Calculated properties

## hexagonal delafossite AgFeO2, temperature: 300, mass of: Ag, mass: 300.0
Boltzmann equation in r2SCAN+U, with Ag's mass set to 300 results
remark: without scattering by spins
κl,avg (300 K, BTE, r2SCAN+U, mass of one element modified): 19.14 W/(m K)
κL along the highest-κL direction with one element's mass modified (BTE, r²SCAN+U, 300 K): 21.75 W/(m K)
lattice thermal conductivity along the least conductive direction at 300 K (BTE, r2SCAN+U, atomic mass of one element modified): 17.83 W/(m K)
ratio of highest to lowest directional lattice thermal conductivity at 300 K from the Boltzmann transport equation with r2SCAN+U and a modified atomic mass for one element: 1.22
r2SCAN+U BTE mean phonon thermal conductivity κph at 300 K with no isotope disorder and the mass of one element substituted: 19.46 W/(m K)
a-axis lattice thermal conductivity at 300 K (BTE, r2SCAN+U, atomic mass of one element modified): 17.83 W/(m K)

## Nb2Ru3Cd [P-3m1]
r2SCAN meta-GGA results
average volume per atom: 15.8 Å³/atom

## ScInTe3 [Cmc2_1]
a fit to the RPA's screening (on r2SCAN's bands) results
inverse screening length μ: 1.16 Å⁻¹

## rhombohedral CaUO4
r2SCAN with independent particles and HSE06's gap, where absorption reaches 1 per μm results
remark: by direct transitions alone, 0.33 eV above the indirect gap
absorption onset (α = 1 μm⁻¹): 4.23 eV